formula  case  method  remark  stable charge state at the VBM of GaN [e]  favored charge state under n-type-limit conditions, EF = EC of GaN [e]
interstitial H near the Al₂O₃/GaN(0001) interface  Al₂O₃/GaN(0001̄) (N face) interface 2, 5.1 Å into the GaN, 1 N bonded at q = +1, 3 Ga bonded at q = -1  r²SCAN  one site in one model; shallow levels aren't counted  1  -1
near-interface Ga dangling bond with three N back-bonds at Si₃N₄ on both polar faces of GaN  depth 0.6 Å in the GaN, Ga-polar (0001) face against Si₃N₄, interface 1  r²SCAN  one site in one model; shallow levels aren't counted  1  0.00
N vacancy near the interface of SiO₂ on polar GaN surfaces  3.9 Å into GaN from interface 1, Ga-face GaN (0001) / SiO₂, 4-fold Ga coordination  TASK  one site in one model; shallow levels aren't counted  3  -1